First-principles data

Formula; Symmetry; Case; Method; Remark; Result
Mo (molybdenum); Im3̄m; (100) cleavage with Ru replacing Mo atoms at the fracture plane, 2.52 Ru per nm² or 1 per 4 primitive cells of the plane, neutral cell, cut between atomic planes 1.58 Å apart, with Ru on the relaxed surface after cleaving; r²SCAN; r2SCAN probably overstates the clean faces' magnetism; E_vac − E_F (of the face with Ru) 3.8 eV
aqueous-phase conversion of [Mg(C₂H₅O₇P₂)(H₂O)₄]⁻ to [Mg(C₂H₄O₇P₂)(H₂O)₄]²⁻ with release of H⁺; -; ligand, in any protonation state: 1-hydroxyethane-1,1-diphosphonate; ωB97M-V/SMD//B3LYP-D4 with no outer waters and a literature proton hydration energy; "this method missed its lab check; the method's mean absolute error on like measurements is 4.1 log units"; "pK_a at 25 °C 9.4; standard reaction Gibbs energy at 25 °C 53.8 kJ mol⁻¹"
a-In–Ga–Zn–O with cation ratio In:Ga:Zn = 3:1:1; -; "O atom (of a hydroxyl; neighbours Ga at 1.90 Å (which has 4 O), In at 2.25 Å (6 O); H at 0.979 Å; 0.98 Å from the defect) at interstitial H (charge -1; as a hydroxyl; nearest metals Ga at 2.5 Å, In at 2.6 Å, In at 2.6 Å, Ga at 2.6 Å and In at 3.1 Å)"; r2SCAN ΔSCF; "a learned potential made the glass; metals trap two of the electrons, and in HSE06 such forms are almost never as stable as charge +1; without the cell's charged background, about 0.2 eV higher per unit of positive charge"; ΔBE(O 1s) relative to the O mean in the defect-free film 2.25 eV
amorphous In-Ga oxide (In:Ga = 1:5); -; "O atom (neighbours Ga at 1.88 Å (which has 4 O), Ga at 1.90 Å (4 O), Ga at 1.93 Å (4 O); 3.81 Å from the defect) at an O vacancy (charge +2; the missing O was bonded to 3 Ga; nearest metals Ga at 1.7 Å, Ga at 2.1 Å, Ga at 2.2 Å, Ga at 2.5 Å and Ga at 3.3 Å)"; LAK on r2SCAN geometries; "such values missed their lab check; a learned potential made the glass"; "oxygen-17 quadrupolar coupling C_Q 4.39 MHz; electric field gradient asymmetry parameter 0.34"
a-In–Ga–Zn–O with cation ratio In:Ga:Zn = 10:1:1; -; "O atom (neighbours Ga at 1.88 Å (which has 3 O), In at 2.10 Å (5 O), In at 2.14 Å (5 O); 2.59 Å from the defect) at an O vacancy with one H 2.7 Å away (charge -1; as H on metal; the missing O was bonded to 3 In; the metals nearest to the vacant site are Ga at 1.6 Å, In at 2.1 Å, In at 2.1 Å, In at 2.2 Å and In at 3.9 Å)"; r²SCAN; "not checked against measurements; a learned potential made the glass; it may ionize in a larger cell; metals trap two of the electrons, and in HSE06 such forms are almost never as stable as charge +1; without the cell's charged background, about 0.2 eV higher per unit of positive charge; with the core hole its sign may differ"; "initial-state O 1s core-level binding energy shift relative to the O average in the defect-free film -0.23 eV; O 1s BE shift (initial state only, same atom, defective minus pristine) 0.27 eV"
interstitial O in amorphous Ga-Zn oxide (Ga:Zn = 1:2); -; mean over sites; r²SCAN; "a learned potential made the glass; not checked against measurements, and a related check on crystals missed"; (0/−2) defect level above the top of the valence band 0.43 eV
an O vacancy with added H and F near the interface of orthorhombic Hf0.5Zr0.5O2(100) on amorphous SiO2; -; 0.7 Å into the orthorhombic Hf0.5Zr0.5O2 from interface 1; HSE; "one site in one model; its depth differs with its charge"; net spin moment of the cell at charge 0 0.00 μB
reaction of aqueous OH⁻ with Si(SiH₃)₃-Br (a cluster model of Si after halogen etching) that breaks the Si-Br bond; -; 4 further explicit waters, etchant at 1 mol/L, direct path with no adduct; PBE0-D3(BJ)/SMD//B3LYP-D4; "this method missed its lab check; no saddle was found, so a constrained structure stands in for it"; activation free energy with respect to the isolated reactants at 25 °C (Si–Br scission with Si–O formation and H transfer) 35.8 kJ mol⁻¹
amorphous InGaZnO4 (cooled at 3 K/ps); -; "O atom (bonded to 1 In, 1 Ga and 1 Zn; 3.25 Å from the defect) at an O vacancy (charge +2; the missing O was bonded to 1 In, 1 Ga and 1 Zn; nearest metals In at 2.1 Å, Ga at 2.4 Å, Zn at 2.7 Å, Ga at 3.6 Å and Ga at 3.7 Å)"; r²SCAN; "such values missed their lab check; a learned potential made the glass; includes a lasting rearrangement of the glass"; "oxygen-17 quadrupolar coupling C_Q -5.07 MHz; electric field gradient asymmetry parameter 0.84"
polar orthorhombic (Pca21) Hf0.5Zr0.5O2 with Ba on 3.12% of the cation sites and compensating vacancies on 1.56% of the O sites; -; (111) film at +1% biaxial strain, one quasi-random Zr16Hf15BaO63 cell, uniform polarization reversal with oxygen crossing the cation planes, through Pbcm; HSE06 on r2SCAN+rVV10 geometries; not checked against measurements; polarisation switching barrier 176.1 meV per formula unit
low quartz (silicon dioxide); -; defect pair of interstitial Na and a C dopant on a Si site, in its lowest form at each charge; HSE; not checked against measurements; "defect relaxation volume in charge state +1 at E_F = E_VBM -29.3 Å³; Ω_rel for q = +1 with E_F at the conduction-band minimum -12.5 Å³; linear strain dependence of the formation energy under in-plane biaxial tension on (001), defect charge +1, Fermi level pinned at the valence band edge 81 meV/%; strain sensitivity of the defect formation energy under [100] uniaxial tensile stress, signed minimum over orientations (q = +1, Fermi level at VBM) 8 meV/%; maximum strain derivative of the defect formation energy over orientations, uniaxial tension along [100], charge state +1, Fermi level at the VBM 79 meV/%"
SiMe3Cl adsorbed on bare 4H-SiC(11-20); -; coverage 0.93 per nm², intact; RPBE-D3//r2SCAN+rVV10; "the same calculation in r2SCAN+rVV10 missed its lab check; at best metastable, as a reacted form is lower in r2SCAN+rVV10"; electronic adsorption energy ΔE_ads, exothermic negative -0.77 eV
Ga dangling bond (backed by three N) with added NH2 near the interface of HfO2 on GaN(0001); -; 0.7 Å into the GaN from interface 1, the Ga face, (0001), of GaN against HfO2; HSE; "one site in one model; shallow levels aren't counted; a lower structure may be missing; the passivant also bonds to other atoms; its depth differs with its charge"; "preferred charge state in the p-type limit (Fermi level at the GaN VBM) 2 e; favored charge state under n-type-limit conditions, E_F = E_C of GaN 0.00 e"
beta-trisilicon tetranitride; -; interstitial Rh, charge -3; r²SCAN; "such values missed their lab check; metastable, as the same atoms form a lower defect"; "initial-state N 1s BE shift vs. pristine bulk (one atom, 2.6 Å from defect center) -1.01 eV; initial-state N 1s BE shift vs. pristine bulk (one atom, 2.7 Å from defect center) -0.71 eV; N 1s binding energy shift from the defect-free crystal in the initial-state approximation, for one atom 2.8 Å from the defect centre (lower value of 2 site types at this distance) -2.43 eV; initial-state ΔE_B(N 1s) w.r.t. perfect crystal (avg. of 2 atoms at r = 2.8 Å from defect center, higher-valued of 2 site types at this r) -2.16 eV; initial-state N 1s BE shift vs. the perfect crystal (avg. of 2 atoms, 2.9 Å from defect center) -1.67 eV; initial-state N 1s BE shift vs. the perfect crystal (avg. of 2 atoms, 3.2 Å from defect center) -0.93 eV"
surface decomposition of SiI₂OH* to SiIOH* + I* on the Si termination of Mo₅Si₃(110); -; -; optB88-vdW//rev-vdW-DF2; not checked against measurements; ΔE of reaction with adsorbates at infinite separation -0.86 eV
baddeleyite (zirconium oxide); -; Ti dopant on a Zr site, net spin 1 μB at charge -1 and 2 μB at charge -2; HISS; such barriers missed their lab check, and real ones can be far lower; "classical electron capture barrier at charge -1 from the configuration coordinate diagram 0.08 eV; E_b (Marcus), electron capture, q = -1 0.08 eV"